| Compound | Case | Method | CQ(⁶⁷Zn) [MHz] | Integrated spin magnetization in the atom's Voronoi volume [electrons] |
|---|---|---|---|---|
| wurtzite zinc oxide | Ag_{Zn}–F_{O} complex, charge +1, spin 1/2, about Cs symmetry, nucleus: Zn with 4 O at 1.96 to 1.99 Å, 3.25 Å from the atom with the most spin, mean of 2 alike | PBEsol on HSE06 geometries | 4.43 | 0.005 |